DFT results

* pristine GaAs (110) facet, surface As atom (bonded to 3 Ga, and to Ga of the adsorbate; 0.2 Å below the adsorbate-free surface's top heavy atom; one of 2 alike) beside reacted GaEt3 (split into C4H10Ga (on As) and C2H5 (on Ga)), adsorbed at an areal density of 0.74/nm²: r2SCAN+rVV10 (remark: other products may be lower) shortest bond length As-Ga 2.41 Å, longest bond length As-Ga 2.58 Å, bond length As-Ga (to the adsorbate) 2.54 Å